First-principles data

[EAM (force field)] Au4Ag3 in I4/mmm: cell volume per atom = 16.9 Å^3/atom
[HSE06] TaNb2VC4 in P3m1, No. 156: computed Eg = 0.00 eV